DFT results

trigonal CdMgS$_2$ (P3m1), pressurized to 8 GPa by LDA -> relative volume variation -9.587 %
tetragonal SnZnCu$_2$O$_4$ (P4mm), pressurized to 3 GPa by r2SCAN+D3(BJ) -> relative volume variation -7.400 %
tetragonal MnCuO$_2$ (P4/mmm), pressurized to 4.5 GPa by GGA-PBE -> relative volume variation -4.545 %
tetragonal Ti$_2$PbCaO$_6$ (P4/mmm), pressurized to 4 GPa by GGA-PBEsol -> relative volume variation -1.989 %
tetragonal Cu$_2$MgO$_4$ (I4$_1$/a), pressurized to 3 GPa by GGA-PBE -> relative volume variation -2.227 %
trigonal HfZrSnO6 (P3m1), at p = 5 GPa by GGA-PBE -> relative volume variation -2.160 %
hexagonal palladium silicide (P6$_3$/mmc), pressurized to 4.5 GPa by r²SCAN -> relative volume variation -2.373 %
rhombohedral Ti$_2$Hf$_2$C$_3$N (R3m), pressurized to 6 GPa by GGA-PBE -> relative volume variation -2.315 %
tetragonal AlScLa$_2$O$_6$ (P4/mmm), pressurized to 1.5 GPa by GGA-PBEsol -> relative volume variation -0.779 %
NaLaZr2O6 (P4/mmm), at 4 GPa by GGA-PBE -> relative volume variation -2.404 %
tetragonal PbSiS4 (I-4), at p = 6 GPa by GGA-PBEsol -> relative volume variation -18.18 %
rhombohedral Ni$_3$MgO$_4$ (R$\bar{3}$m), pressurized to 3 GPa by GGA-PBEsol -> relative volume variation -1.386 %